SnSi3O8 (C2) by DFT-PBE -> heat of formation -2.4 eV per atom